Simulation summary

Formula & System & Functional & Remark & ¹⁷O quadrupole coupling constant (C_Q) [MHz] \\
\hline
non-crystalline InGaZnO4 & O atom (bonded to 3 In; 3.41 Å from the defect) at an O vacancy holding two H (charge 0; as two H on metals; the missing O was bonded to 2 Ga and 1 Zn; nearest metals Ga at 1.9 Å, Zn at 2.1 Å, Ga at 2.5 Å, Ga at 3.1 Å and Zn at 3.4 Å) & HSE06 on r2SCAN geometries & such values missed their lab check; a learned potential made the glass & 5.08 \\